First-principles data

one Ta atom in Ru(10-11) (substitutional site, top surface layer) by rev-vdW-DF2 (remark: this method missed its lab check on pure metals) → substitution energy of Ta for Ru relative to bulk Ta and bulk Ru -0.93 eV, energy of segregation from the corresponding site 4.4 Å deep to this site (negative if favorable) -0.18 eV
antimony replacing one silicon atom in the outermost layer of the (0001) surface of Ti5Si3 terminated by silicon and titanium by BEEF-vdW on rescaled rev-vdW-DF2 geometries (remark: the same calculation in rev-vdW-DF2 missed its lab check on pure metals) → E_form(Sb_Si) with respect to SbH3(g) − 3/2 H2(g) and solid Si -1.87 eV, energy of segregation from the corresponding site 5.1 Å deep to this site (negative if favorable) -1.67 eV